DFT results

Ge-doped polar orthorhombic Hf$_{0.5}$Zr$_{0.5}$O$_2$ (Pca2₁) with Ge on 6.25% of cation sites, (001) film with ε$_{xx}$ = ε$_{yy}$ = -1% in the film plane, one quasirandom Hf$_{15}$Zr$_{15}$Ge$_2$O$_{64}$ supercell, monodomain, index 1 for the long axis, index 3 for the polarization direction relative to fluorite
functional: DFT-r2SCAN
remark: not checked against measurements
elastic stiffness coefficient c44 (Voigt notation): 87 GPa
elastic stiffness coefficient c55 (Voigt notation): 73 GPa
elastic stiffness coefficient c66 (Voigt notation): 119 GPa